Calculated properties

PET-OMAD-S+D3(BJ) (machine-learned potential) run on InGa3AlSb5 (R3m, #160), (0001) biaxial strain, ε = +2% finished: strain energy = 7.305 meV per atom, ⟨σ_∥⟩ (tension positive) = 1.997 GPa
PET-OMAD-S (machine-learned potential) run on Nb3Ta3PtAl (R3), +0.75% biaxial strain in the (0001) plane finished: strain energy = 1.419 meV per atom, ⟨σ_∥⟩ (tension positive) = 1.762 GPa
PET-OMat-S (machine-learned potential) run on ZrNb2N3 (Immm, #71), under biaxial strain of +2.4% in the (100) plane, other dimensions fixed finished: strain energy = 24.30 meV per atom, ⟨σ_∥⟩ (tension positive) = 13.52 GPa
PBE run on Cs3RbF4 (Cmmm, #65), uniaxial strain ε = +0.75% along [100] finished: strain energy = 0.174 meV per atom, σ (uniaxial, tension positive) = 0.179 GPa
PET-OMat-S (machine-learned potential) run on MgMnF4 (Cmmm, #65), uniaxial strain ε = +2% along [010] finished: strain energy = 2.179 meV per atom, σ (uniaxial, tension positive) = 2.745 GPa
PET-OMAD-S+D3(BJ) (machine-learned potential) run on CuInW2O8 (P2, #3), uniaxial strain ε = +2% along [001] finished: strain energy = 2.424 meV per atom, σ (uniaxial, tension positive) = 3.378 GPa
PET-OMat-S (machine-learned potential) run on Mn2Fe2PdNi3 (P4mm, #99), [001] axis strained by +1.5%, remaining dimensions unchanged finished: strain energy = 1.937 meV per atom, σ (uniaxial, tension positive) = 3.250 GPa
PBEsol run on Pb2HfTiO6 (Fm-3m), +2.25% biaxial strain in the (001) plane, other dimensions held finished: strain energy = 15.97 meV per atom, ⟨σ_∥⟩ (tension positive) = 8.698 GPa